According to r²SCAN, an O atom (bonded to 1 Ga and 2 Zn; 2.58 Å from the defect) at interstitial H (charge -1; as H on metal; nearest metals Ga at 1.7 Å, Zn at 1.7 Å, Zn at 2.8 Å, Ga at 3.1 Å and Zn at 3.2 Å) in amorphous InGaZnO4 (remark: such values missed their lab check; a learned potential made the glass; usually not the lowest form at this charge) has a nuclear quadrupole coupling constant C_Q of ¹⁷O of -4.48 MHz and a quadrupolar asymmetry parameter ηQ of 0.38.